Calculated properties

Formula, Symmetry, Case, Method, Result
Pt2CuAl, P4/mmm, "tin-on-copper substitution (Sn_Cu), 1 out of 8", PET-OMAD-S (machine-learned potential), ΔE_sub 0.5 eV
KCO2H, Cmcm, "(100) surface, 11.7 Å film", DFT-r2SCAN, electron affinity (EA) 2.4 eV
Cu2AlGaSe2Te2, C2, -, PET-OMat-S (machine-learned potential), K0 53 GPa
LiAg3Ru2O6, C2/m, "niobium-on-ruthenium substitution (Nb_Ru), 1 out of 6", DFT-PBEsol, DOS spin polarization near EF -53.17 %
(100)-oriented LaZnSi surface, I-4m2, 8.5-Å-thick slab, DFT-PBEsol, electron work function 3.4 eV
VMo2, I4/mmm, "(001) surface, 4.6 Å film", r2SCAN+SOC, surface energy γ 3.6 J/m^2
TiMnIrSn, F-43m, "neutral Sn-on-Mn antisite, 32-atom cell, from the pure elements", MACE-MPA-0 (machine-learned potential), energy of formation 2.3 eV
GaSe, P-6m2, "Au substituting for Se (site 2 of 2), 1 in 16", r2SCAN+D3(BJ), lattice parameter a 3.763 Å; unit cell dimension c 15.79 Å; average of the 3 shortest interatomic distances from the doping site 2.506 Å; relative variation of the volume per atom -1.376 %
Sr2CaPt7Si2, C2/m, "K substituting for Sr, 1 in 6", DFT-r2SCAN, D(E) averaged from about 0.4 eV below to about 0.4 eV above EF 0.320 states/eV per atom
V2Se3, -, sheet, DFT-r2SCAN, electron work function 5.1 eV
(101)-oriented Ca5PdAg4 surface, P4/mmm, 14.1-Å-thick slab, HISS, computed band gap 0.0 eV
Ti2PtSi2, P4/mbm, -, PET-MAD-S 1.6 (machine-learned potential), shear modulus (VRH average) 93.49 GPa; E_Hill 233.6 GPa; elastic stiffness coefficient c11 320.0 GPa; elastic stiffness coefficient c12 94.22 GPa; elastic stiffness coefficient c13 113.5 GPa; elastic stiffness coefficient c33 171.4 GPa
Cs2NbCl4I2, I4/mmm, "(100) surface, 15.4 Å film", DFT-PBEsol, electron work function 4.3 eV
(001)-oriented Nb6Mo5Ge surface, Immm, 13.5-Å-thick slab, DFT-PBEsol, D(E) averaged from about 0.2 eV below to about 0.2 eV above EF 0.856 states/eV per atom
ScRh3Si7, R-3c, "tin-on-silicon substitution (Sn_Si) (9-fold site), 1 out of 28", HSEsol, D(E) averaged from about 0.4 eV below to about 0.4 eV above EF 0.137 states/eV per atom
(100)-oriented Ta3Ge2 surface, P4/mbm, 10.2-Å-thick slab, optPBE-vdW, computed band gap 0.0 eV